Simulation summary

When Ag1 Cl6 Rb2 Tl1 (Fm-3m, No. 225) is calculated with time-dependent LDA, the main EELS peak energy (TDDFT) is 22.8 eV.